Calculated properties

| crystal | system | method | remark | shortest Pd-Pd distance in the cluster [Å] | closest contact with a surface F atom [Å] | net Bader charge of the cluster [e] | Hirshfeld-partitioned net spin moment on the supported cluster [Bohr magnetons] | binding energy of the cluster to the surface, relative to the free cluster in the same frozen geometry (positive if bound) [eV] |
|---|---|---|---|---|---|---|---|---|
| Pd_6 on F-terminated TiN(111), F filling every site of the next N layer | most stable 3D or vertical isomer | r²SCAN+rVV10 | an idealized termination | 2.56 | 2.43 | 0.30 | 2.3 | 0.96 |